Sr₂AlNbO₆ (strontium aluminum niobate) [Fm-3m, No. 225]
functional: r2SCAN meta-GGA
remark: doubtful
hole effective mass m_h* harmonically averaged over directions: 1.167 m_e

C18H16S2 [P21/c]
functional: rVV10
remark: doubtful
hole effective mass m_h* harmonically averaged over directions: 2.787 m_e

GaBN2 [R3m]
functional: AM05
hole effective mass m_h* harmonically averaged over directions: 0.580 m_e

Pb₆SiSe₈ [F-43m, No. 216]
functional: r2SCAN meta-GGA
remark: doubtful
hole effective mass m_h* harmonically averaged over directions: 0.812 m_e

PbZnSSe [R3m, No. 160]
functional: r2SCAN+rVV10
hole effective mass m_h* harmonically averaged over directions: 0.416 m_e

C₁₈H₄F₄N₄O₄ [P-1, No. 2]
functional: MS1
hole effective mass m_h* harmonically averaged over directions: 6.695 m_e

Rb₂SiH₆ [Fm-3m, No. 225]
functional: BLYP
hole effective mass m_h* harmonically averaged over directions: 1.697 m_e
modulus of rigidity (Hill average): 8.45 GPa
polycrystalline Young's modulus (Hill): 21.28 GPa
c11: 26.31 GPa
c12: 8.92 GPa

cubic SrTiO3 [Pm-3m], +1.5% shear strain between [001] and [110]
functional: LAK
hole effective mass m_h* harmonically averaged over directions: 1.186 m_e
median photon energy of the optical transitions: 6.436 eV
energy relative to the unstrained structure: 1.036 meV per atom
shear stress τ: 1.826 GPa